Computed values

* Hf3TiO8 (I-42m): PBEsol (remark: without LO-TO splitting) highest zone-center phonon frequency 737 cm⁻¹